Calculated properties

Q: What does transition-state theory on HSE06-D3(BJ)//r2SCAN+rVV10 give for MoO2Cl2 adsorbed on a full inhibitor layer of trimethoxy(propyl)silane (bound by Si(nPr)(OMe)3 + H* → SiC5H13O2* + CH4O; 2.3 per nm²) on hydroxylated m-ZrO₂(-111) slab carrying 4.5 bridging OH per nm² (1.33 nm² supercell, gas pressure 10 Pa) (remark: not checked against measurements; with estimated vibrations)?
A: The base-10 logarithm of the equilibrium fractional coverage of the intact adsorbate at 400 °C, without reactions is -9.7.

Task: estimate the r2SCAN+rVV10 result for the etch step (*Ge)2(*SiH)SiH + HCl(g) → (*Ge)2SiHCl + *SiH2 (HCl breaking the Si-Si dimer bond; Ge in place of two of the site's Si neighbours) on Si(100)-(2×1), with one H on each dimer atom (1.18 nm² cell).
Answer: zero-point correction to the activation barrier from the adsorbed state -0.05 eV, ZPE correction to the transition-state energy (vs. separated reactants) -0.02 eV, ZPE correction to the adsorption energy before reaction 0.02 eV and reaction ZPE change, ΔZPE_rxn (product minus separated reactants) 0.07 eV

Q: What does transition-state theory on optB88-vdW//r2SCAN+rVV10 give for the reaction BuCCH → C6H9* + H* (by C-H scission; BuCCH = 1-hexyne) on non-crystalline Al₂O₃ with 7.2 surface OH groups per square nanometer (1.11 nm² supercell, gas pressure 10 Pa) (remark: r2SCAN+rVV10 missed its lab check on sticking probabilities; a lower path may exist; includes a surface proton's move; one patch of a glass that a learned potential made; the product can fall back, so it assumes a further step that takes 1 s; the slab has a lower form; with estimated vibrations)?
A: The base-10 logarithm of the per-site net rate in s⁻¹ at 150 °C, assuming no competing reactions is -13.0, the base-10 logarithm of the per-site net rate in s⁻¹ at 250 °C, assuming no competing reactions is -13.4, the base-10 logarithm of the per-site net rate in s⁻¹ at 350 °C, assuming no competing reactions is -13.7 and the base-10 logarithm of the per-site net rate in s⁻¹ at 450 °C, assuming no competing reactions is -13.9.

Q: What does r2SCAN ΔSCF on r2SCAN+rVV10 geometries give for a Br atom (bonded to 3 Rh of the surface) of adsorbed atomic Br on bare Rh(111) (coverage 1.01 per nm²)?
A: The Br 3d5/2 XPS peak position on a Fermi-referenced binding-energy scale calibrated with one measured line is 69.09 eV.

Q: What does DFT-PBEsol give for GaAs [#216] (shear plane (111), shear direction [11-2], remaining stresses zero) (remark: the same calculation in r2SCAN missed its lab check)?
A: The ideal shear strength (first maximum of the true stress) is 5.03 GPa.

Q: What does DFT (r2SCAN) give for a complex of a tin-on-silicon substitution and a carbon-on-silicon substitution (Sn_{Si}–C_{Si}) in quartz (SiO₂) [#154] (net charge 0 e)?
A: The Bader charge of one Si atom 3.2 Å from the defect center is 3.23 e, the Bader charge of one Si atom 3.5 Å from the defect center is 3.23 e, the Bader charge of one Si atom 3.7 Å from the defect center is 3.22 e, the Bader charge of one Si atom 3.8 Å from the defect center is 3.23 e, the Bader charge of one Si atom 4.0 Å from the defect center is 3.22 e and the Bader charge of one O atom 4.1 Å from the defect center is -1.61 e.

Task: estimate the transition-state theory with Eckart tunneling on r2SCAN-D4//ωB97X-D3(BJ) result for the gas-phase oxidative addition of HCl to Pt(PF₃)₃ to form PtHCl(PF₃)₃ (remark: the same calculation in ωB97M-V missed its lab check on rates; may be far slower at low pressure).
Answer: log10 of the bimolecular rate constant in cm³/(molecule·s) at 100 °C (high-pressure limit) -18.0, log10 of the bimolecular rate constant in cm³/(molecule·s) at 200 °C (high-pressure limit) -17.1, log10 of the bimolecular rate constant in cm³/(molecule·s) at 300 °C (high-pressure limit) -16.4 and log10 of the bimolecular rate constant in cm³/(molecule·s) at 400 °C (high-pressure limit) -16.0

Task: estimate the harmonic transition-state theory on optB88-vdW//rev-vdW-DF2 result for the reaction CH3CH(CH)CH3* → CH3CH(C)CH3* + H* on Al/Co-terminated CoAl(110) (remark: the same calculation in rev-vdW-DF2 missed its lab check on barriers).
Answer: base-10 logarithm of the forward reaction rate constant in s⁻¹ at 200 °C 13.0, base-10 logarithm of the forward reaction rate constant in s⁻¹ at 300 °C 13.0, base-10 logarithm of the forward reaction rate constant in s⁻¹ at 400 °C 13.0 and log10 of the reverse rate constant in s⁻¹ at 300 °C, per site at unit coverages 5.8

Q: What does PBE0-D3(BJ)//ωB97X-D3(BJ) give for Br⁻ formation from gaseous ZrCl₃Br by electron-induced ion-pair dissociation, leaving ZrCl₃⁺ (remark: not checked against measurements)?
A: The thermochemical threshold E_th(0 K) is 8.76 eV.

Q: What does DFT (r2SCAN) give for W at the Σ9 (221)[1-10] symmetric tilt grain boundary in fcc Cu (substituting for Cu, 1.3 solute atoms per nm²)?
A: The min. W-Cu interatomic distance, d_min is 2.56 Å, the W solute Bader net charge is 0.59 e and the increase in normal expansion over the pure, solute-free grain boundary is 0.05 Å.

Q: What does HSE06 on r2SCAN geometries give for a Zn atom (bonded to 3 O; to 4 O without the defect; 3.77 Å from the defect) at interstitial H (charge -1; as a hydroxyl; nearest metals Zn at 2.5 Å, In at 2.6 Å, In at 2.6 Å, Ga at 2.7 Å and Zn at 2.9 Å) in amorphous phase of In-Ga-Zn-O with 5:1:6 cation stoichiometry (remark: such values missed their lab check; a learned potential made the glass; it may ionize in a larger cell; metals trap two of the electrons, and in HSE06 such forms are almost never as stable as charge +1)?
A: The ⁶⁷Zn quadrupole coupling C_Q (eQV_zz/h) is 51.3 MHz.

Task: estimate the HISS result for O on As's site with added H near the interface of Al2O3 on As-terminated In0.5Ga0.5As(001) (4.4 Å deep in In₀.₅Ga₀.₅As, interface 1, top As-terminated In₀.₅Ga₀.₅As(001)/Al₂O₃ interface) (remark: one site in one model; not checked against measurements).
Answer: reaction energy ΔE of passivation by atom exchange with H₂ molecules, for a Fermi level in the middle of the In₀.₅Ga₀.₅As band gap (ΔE < 0 if exothermic) -0.37 eV